Simulation summary

Compound & Space group & System & Theory & Remark & Result \\
\hline
GaP & F$\bar{4}$3m & Si_Ga at the Ga core of the 30° Shockley partial dislocation, Burgers vector 1/6⟨112⟩, line along ⟨110⟩, glide plane (111), core structure: glide set, with its core atoms paired along the line, one defect per 15.4 Å of line & HSE06 on r2SCAN geometries & the same calculation in r2SCAN missed its lab check in Si; includes the potential of a charged line, which depends on the cell & dislocation binding energy for a Fermi level 0.71 eV above the valence band maximum, positive if attractive 0.71 eV; dislocation binding energy for a Fermi level 1.96 eV above the valence band maximum, positive if attractive 0.71 eV \\
a-HfO$_2$-coated MoS$_2$ monolayer & - & O atom (bonded to 3 Hf at 2.15 to 2.31 Å; 0.0 Å from the defect's centre; 2.0 Å into the amorphous HfO2 from the interface) at an O dangling bond (backed by three Hf) (charge -1; 2.0 Å into the amorphous HfO2 from the interface) in a stack & r2SCAN ΔSCF on HSE06+D3(BJ) geometries & atoms' shifts narrowly missed their lab check; one small model of the interface & ΔE$_B$(O 1s) relative to the same atom in the defect-free system -2.49 eV \\
C & Fd-3m & Pd on C's site, charge 0, spin 1, about C3v symmetry, nucleus: C with 4 C at 1.51 to 1.56 Å and 1 Pd at 2.49 Å, 2.49 Å from the atom with the most spin, mean of 3 alike & r2SCAN on HSE06 geometries & - & N↑ − N↓ in the atom's Voronoi cell -0.005 electrons \\
Si(100)-(2×1), with one Cl on each dimer atom & - & one impact of a neutral 5 eV F atom, incident along the normal, on a line that passes 1.91 Å from Si 1.2 Å below the top and 0.14 Å from Si 2.5 Å below the top, slab at 0 K & r2SCAN molecular dynamics & the total energy wasn't well conserved; one trajectory, not a mean & final kinetic energy of the remaining atoms after 296 fs 2.99 eV; net potential energy gained by the end of the 296 fs simulation 1.14 eV; time-integrated power lost through damping to the surrounding solid at the end of the 296 fs trajectory 0.87 eV \\